DFT results

| formula | system | theory | remark | reaction energy (from the separated reactants to the adsorbed products) [eV] |
|---|---|---|---|---|
| bare W(110) | reaction [C6H6N]* + Si(OH)(OtBu)3 → OH* + [C6H6N]Si(OtBu)3* (Si(OH)(OtBu)3 = tris(tert-butoxy)(hydroxy)silane) at a full inhibitor layer of aniline (bound by aniline → C6H6N* + ½ H2; 2.7 per nm²), 1.48 nm² cell | optB88-vdW//r²SCAN+rVV10 | not checked against measurements | -0.80 |